DFT results

Meep, on r²SCAN gives Ta3NbMo2C2N4 (Amm2) a wire-grid PER at 365 nm of 49.8 dB and a WGP transmittance at 365 nm of 58 %.